Calculated properties

crystal; system; theory; remark; length of the activated jump [Å]; max. net displacement of a matrix atom in the diffusion jump [Å]; activation energy for that single hop out of the shallower well (coarser computational settings) [eV]; single-jump E_a from the more stable side (coarser settings) [eV]
low-density SiO₂ glass; one CH4 molecule, one amorphous cell, at its Si9O9 ring bottleneck, nearest atom 2.62 Å from the center in the gas-free matrix, minimum penetrant–matrix distance H–O 2.24 Å; r2SCAN+rVV10; the glass is a bond-switching model; 4.8; 0.1; 0.18; 0.29